Computed values

Q: What does HSE06 give for Ba₃SrAg₄Se₆ (space group Cm, No. 8)?
A: The mean bond length at the Ba site for 11-fold coordination is 3.533 Å and the mean bond length at the Sr site for 11-fold coordination is 3.417 Å.